Computed values

formula, space group, case, method, remark, ⁴⁵Sc isotropic hfc constant [MHz], anisotropic hyperfine constant b of ⁴⁵Sc (A∥ = a + 2b) [MHz]
HfZrO4, "Pc, monoclinic", "Sc_Hf-Sr_Hf pair, polar orthorhombic phase, Hf and Zr in alternate (001) planes, charge 0, spin 1/2, about C1 symmetry, nucleus: Sc with 7 O at 2.02 to 2.27 Å, part of the defect, 3.75 Å from the atom with the most spin", r2SCAN on HSE06 geometries, "transition-metal guests' couplings missed their lab check; a lower, rearranged state exists", -0.07, 0.25
AlN, -, "Sc_Al-Si_Al pair, charge 0, spin 1/2, about C1 symmetry, nucleus: Sc with 4 N at 2.05 to 2.13 Å, part of the defect and with the most spin", r2SCAN on HSE06 geometries, "transition-metal guests' couplings missed their lab check; the orbital term is left out, and may be large", 97.7, 34.7